When Ga on the N site in GaN (charge 0, spin 1, about C3v symmetry, nucleus: N with 4 Ga at 1.91 to 1.96 Å, 3.28 Å from the atom with the most spin, mean of 3 alike) is calculated with DD-PBE0 on HSE06 geometries, the ¹⁴N isotropic hyperfine coupling constant is 1.01 MHz, the dipolar hyperfine coupling T of ¹⁴N (A∥ = A_iso + 2T) is 0.37 MHz, the ¹⁴N quadrupole coupling constant e²qQ/h is -0.92 MHz and the net unpaired spin inside the atomic Voronoi polyhedron is 0.014 electrons.